Computed values

At the r²SCAN+rVV10 level, sodium magnesium tin telluride (Na₂MgSnTe₄) (I-42m) shows a ρ_calc of 4.74 g/cm³, an E_hull (compound itself excluded from the hull) of 12 meV/atom and a cohesion energy of 2.96 eV atom⁻¹.
According to r²SCAN+rVV10, a neutral Ag vacancy in Ag2Ga2TeS3 (C2) has a change in net spin moment caused by a single vacancy of 0.00 μ_B.
At the r2SCAN level, CaSiO₃ (001) (P2₁2₁2₁) shows a depth of the conduction band minimum below the vacuum level in semilocal DFT of 1.04 eV and a VBM depth below vacuum (semi-local functional) of 6.65 eV.
At the r2SCAN level, the (101) surface of NbSi (Immm) shows a surface formation energy of 2.24 J m⁻².
At the r2SCAN level, barium tin osmium oxide (Ba₄Sn₁₁OsO₁₆) (P1) shows a ρ_calc of 6.09 g/cm³, an E_hull (compound itself excluded from the hull) of 192 meV/atom and a cohesion energy of 4.76 eV atom⁻¹.
According to r²SCAN+rVV10, the (101) surface plane of Sr-Ag-Sn compound SrAg₂Sn₂ (I4/mmm) has a work function φ of 3.37 eV.
At the BEEF-vdW, on RPBE's structures level, the (0001) surface plane of zirconium tin oxide (Zr₅Sn₃O) (P6₃/mcm) shows a H adsorption energy (BEEF-vdW) of -1.03 eV.
At the r2SCAN level, HfCoSi (Pnma) shows a formation energy of -0.81 eV atom⁻¹.
At the HSE06 level, Sr₃Ge₂O₇ (I4/mmm) shows a calculated smallest direct band-gap energy E_g,dir of 3.94 eV and a calculated fundamental gap including spin–orbit effects of 3.38 eV.
At the r2SCAN level, lithium zinc aluminum selenide (LiZn₂AlSe₄) (I-42m) shows a weighted surface energy γ̄ (Wulff shape) of 0.50 J m⁻², an area fraction of the dominant facet family in the Wulff shape of 44 %, a flatness of the minimum-surface-energy crystal shape of 1, a Wulff shape elongation of 1.04, a sphericity of the Wulff shape of 0.936 and an E_f of a 5 nm nanoparticle of -0.962 eV atom⁻¹.
According to r2SCAN, hafnium selenide (HfSe) (Fm-3m) (spin-restricted) has a formation energy of -0.80 eV atom⁻¹.
At the r²SCAN+rVV10 level, BaBrCl (P4/nmm) shows a ρ_calc of 4.43 g/cm³, an E_hull (compound itself excluded from the hull) of 40 meV/atom and a cohesion energy of 4.46 eV atom⁻¹. When BaBrCl (Pnma) is measured, the density is 4.5 g/cm³ (Eu-doped).
According to HSE06, barium gallium oxide (Ba₂Ga₆O₁₁) (Pnnm) has a formation energy of -2.23 eV atom⁻¹.
At the r2SCAN level, the (111) surface plane of rhodium germanide (Rh₃Ge₇) (Im-3m) shows a work function φ of 4.47 eV.
According to r2SCAN, the (011) surface plane of Th-Cu-In compound ThCu₅In (Pnma) has a r²SCAN adsorption energy of H of -0.63 eV, an E_ads of CH₃ (r2SCAN) of 0.21 eV and a r2SCAN adsorption energy of H relative to that of CH₃ of -0.84 eV.
According to HSE06, rhombohedral SrUO₄ has an n-type Fermi surface complexity factor N_v*K* from HSE06 of 3.3, a minimum eigenvalue of the electron effective mass tensor at the HSE06 level of 4.71 mₑ, a minimum same-k energy spacing from the lowest conduction band to the next near the conduction band minimum in HSE06 of 0.30 eV, an assured electron Fermi-surface complexity factor N_v*K* at the HSE06 level of 3.3, an assured electron DOS mass m_de calculated with the HSE06 hybrid functional of 10.49 mₑ and a smallest HSE06 direct gap between the first and second conduction bands near the band edge (up to 5 eV) of 0.30 eV.